Computed values

- Ba2SrH3O3Br3 (R3), +2% uniaxial strain along [11-20]: SevenNet-l3i5 (machine-learned potential) volume per atom 22 Å³/atom